DFT results

1. exit-channel complex of the gas-phase TaF5 + SiH2I2 → TaF4I + SiH2FI ligand exchange, in the singlet electronic state: r2SCAN-D4//ωB97X-D3(BJ) (remark: not checked against measurements) enthalpy minus the summed enthalpies of the isolated reactants, all at 298 K -33.9 kJ/mol